Computed values

HfTiO4 (P21/c) | DFT (r2SCAN) | density 7.09 g/cm³ | energy above competing phases 39 meV/atom | cohesive energy 7.26 eV/atom; vs measured: HfTiO4 (Pbcn): density 7.21 g/cm³